Calculated properties

- Hf0.5Zr0.5O2 (polar orthorhombic, Pca2_1) with Y on 6.25% of cation sites and O-site vacancies of which 1.56% of O sites are compensating and 3.12% uncompensated, stress-free, one quasi-random Hf15Zr15Y2O61 cell, uniform polarization reversal through the tetragonal structure: r2SCAN+rVV10 mean travel of the anions relative to the cations 0.541 Å, effective charge of an anion over its travel -1.96 e
- silicon-doped wurtzite AlN (18.8% of the cation sites) with 6.25% compensating cation vacancies, stress-free, one quasi-random Al36Si9N48 cell, uniform polarization reversal through the layered hexagonal structure: r2SCAN+rVV10 mean travel of the anions relative to the cations 1.173 Å, effective charge of an anion over its travel -2.99 e
- polar orthorhombic (Pca21) ZrO2 with Sc on 6.25% of the cation sites and compensating vacancies on 1.56% of the O sites, (001) film at -3% biaxial strain, one quasi-random Zr30Sc2O63 cell, uniform polarization reversal with the polar and spacer layers swapping roles: r2SCAN+rVV10 mean travel of the anions relative to the cations 0.577 Å, effective charge of an anion over its travel -2.08 e
- polar orthorhombic (Pca21) Hf0.5Zr0.5O2 with Ti on 6.25% of the cation sites, (001) film at -1% biaxial strain, one quasi-random Hf15Zr15Ti2O64 cell, uniform polarization reversal with oxygen crossing the cation planes, through Pbcm: r2SCAN+rVV10 mean travel of the anions relative to the cations 0.682 Å, effective charge of an anion over its travel -2.00 e
- polar orthorhombic (Pca21) ZrO2, (111) film at +1% biaxial strain, uniform polarization reversal through the tetragonal structure: r2SCAN+rVV10 mean travel of the anions relative to the cations 0.556 Å, effective charge of an anion over its travel -1.97 e
- La-doped polar orthorhombic ZrO2 (Pca2₁) with La on 12.5% of cation sites, compensating vacancies on 3.12% of O sites, and the dopants filling adjacent cation planes normal to b in turn, stress-free, Zr28La4O62 cell, uniform polarization reversal with oxygen crossing the cation planes, through Pbcm: r2SCAN+rVV10 (remark: includes an atom's hop to another site) mean travel of the anions relative to the cations 0.733 Å, effective charge of an anion over its travel -2.02 e
- Si-doped polar orthorhombic (Pca2_1) HfO2 with Si on 6.25% of the cation sites and uncompensated vacancies on 1.56% of the O sites, stress-free, one quasi-random Hf30Si2O63 cell, uniform polarization reversal with oxygen crossing the cation planes, through Pbcm: r2SCAN+rVV10 mean travel of the anions relative to the cations 0.792 Å, effective charge of an anion over its travel -2.08 e
- polar orthorhombic (Pca21) ZrO2 with Gd on 12.5% of the cation sites and Ta on 12.5% of the cation sites, stress-free, one quasi-random Zr24Gd4Ta4O64 cell, uniform polarization reversal through the tetragonal structure: r2SCAN+rVV10 mean travel of the anions relative to the cations 0.565 Å, effective charge of an anion over its travel -1.97 e